First-principles data

Calculations on Ca4SOF4 (C2/m) with HISS yield a theoretical direct band gap of 6.085 eV.
With HISS, we obtain for Au2AgZn (P4/mmm) (at 4 GPa) (remark: without LO-TO splitting) a top zone-centre optical mode of 182 cm⁻¹.
With HSE06+D3, we obtain for orthorhombic HgO (-2% biaxial strain in the (001) plane) a theoretical band gap of 2.59 eV. When unstrained HgO (Pnma) is measured, the band gap is 2.21 eV (300 K).
With LDA, we obtain for SrGeN2 (I-42d) a volume of 13.7 A^3/atom.